Compound  System  Functional  Remark  Result
bimolecular gas-phase abstraction step H + InCl3 → InCl2 + HCl  -  CCSD(T)//ωB97X-D3(BJ)  the same calculation in ωB97M-V missed its lab check on activation energies; its basis overbinds saddles with such heavy atoms, so the barrier is probably too low  activation enthalpy ΔH‡ at 298 K for the doublet pathway from isolated reactants 4.0 kJ mol⁻¹
substrate-free ZrO2 film 6 cation layers thick, cut parallel to the (100) plane of the antipolar Pbca crystal  indexed on a 10.1 × 5.3 × 5.1 Å cell, with 1 × (3 O replaced by 2 N) on each face per 27 Å² cell  HSE06 on r²SCAN+rVV10 geometries  this method missed its lab check; the k-mesh can miss a band edge  depth of the bulk valence band maximum below the average of the two surface vacuum levels 6.73 eV
wz-Zn0.67Mg0.33O with Y and compensating vacancies on 8.33% and 4.17% of the cation lattice sites, respectively  stress-free, one quasi-random Zn26Mg16Y4O48 cell  r²SCAN+rVV10  not checked against measurements  lattice constant a 3.266 Å; lattice constant c 5.166 Å
adsorbed Al(CH3) on Al-terminated θ-CuAl2(001)  -  rev-vdW-DF2  -  q_ads (Bader) 0.37 e; adsorbate-induced work function change, one adsorbate per 1.46 nm² 0.06 eV; highest harmonic vibrational frequency of the adsorbate 3025 cm^-1